formula  space group  method  conduction-band effective mass [mₑ]
hexagonal CsAs4N3O6  P6/mmm  r2SCAN+rVV10  0.42
K2NiF4-type Ca2GeO4  I4/mmm  revTPSS  0.40